compound	symmetry	system	functional	result
TiHf2TaSe8	C2/m	tellurium atom occupying a selenium lattice site (TeSe) (next to 1 Hf and 2 Ta), 1 in 24	r²SCAN+D3(BJ)+SOC	density of states within about 0.4 eV of the Fermi energy 0.357 states/eV per atom
B1 CdSe	-	-	PBEsol	density of states within about 0.4 eV of the Fermi energy 0.335 states/eV per atom
Mg2Pd3Sn2	R3m	-	optB86b-vdW	density of states within about 0.4 eV of the Fermi energy 0.381 states/eV per atom
LaFeIrSi2	I-4m2	calcium atom occupying a lanthanum lattice site (CaLa), 1 in 5	TM	density of states within about 0.4 eV of the Fermi energy 0.544 states/eV per atom
TiTaPtAl3	Amm2	-	HSE03	density of states within about 0.4 eV of the Fermi energy 0.360 states/eV per atom
CuMn2Ge2	P2/c	gallium atom occupying a germanium lattice site (GaGe) (6-fold site), 1 in 12	r2SCAN	density of states within about 0.4 eV of the Fermi energy 0.461 states/eV per atom; spin polarization near the Fermi level -15.00 %; M_tot per cell 31.25 μ_B; highest spin moment of any atom 3.133 μ_B
ZrCu2Zn10	P-1	Mg substituting for Zn (10-fold site), 1 in 20	r²SCAN+SOC	density of states within about 0.4 eV of the Fermi energy 0.276 states/eV per atom
Y4InSe3	I4/mmm	phosphorus atom occupying a selenium lattice site (PSe) (site 2 of 2), 1 in 15	optB88-vdW	density of states within about 0.4 eV of the Fermi energy 0.316 states/eV per atom
Ti3Nb3Al10	Cmmm	-	HSE06	density of states within about 0.4 eV of the Fermi energy 0.356 states/eV per atom
Cs2MnFeC6N6	I4/mmm	-	rMS-RPBEl	density of states within about 0.4 eV of the Fermi energy 0.099 states/eV per atom; spin polarization near the Fermi level -93.80 %; highest spin moment of any atom 0.913 μ_B
Ti9In2GaN3	P-3m1	-	r2SCAN	density of states within about 0.4 eV of the Fermi energy 1.076 states/eV per atom; enthalpy of mixing ΔH_mix from the Pm-3m end members Ti3InN and Ti3GaN 3.649 meV/atom
TaNb2MoC2	P3m1	manganese atom occupying a tantalum lattice site (MnTa), 1 in 4	r²SCAN+rVV10	density of states within about 0.4 eV of the Fermi energy 0.385 states/eV per atom; spin polarization near the Fermi level 8.19 %; M_tot per cell 2.472 μ_B; highest spin moment of any atom 3.044 μ_B